Cu(111) (bare) versus SiOCH, represented by methylated amorphous SiO<sub>2</sub> with 2.8 Si–CH<sub>3</sub> and 1.4 OH per nm², initial uptake of RuO4 with no inhibitor, 10 Pa precursor partial pressure by transition-state theory on rev-vdW-DF2//r2SCAN+rVV10 (no better than guessing on published processes) (remark: this method missed its lab check on sticking probabilities; first steps on ideal surfaces, not a film's selectivity; one patch of a glass that a learned potential made; the slab may have a lower form; this approach missed its lab check on selectivity; uptake on Cu(111) may be too high; uptake on SiOCH may be too low) -> log10 of the uptake rate on Cu(111) over that on SiOCH (150 °C) 13.8, log10 of the uptake rate on Cu(111) over that on SiOCH (250 °C) 11.9, log10 of the uptake rate on Cu(111) over that on SiOCH (350 °C) 10.6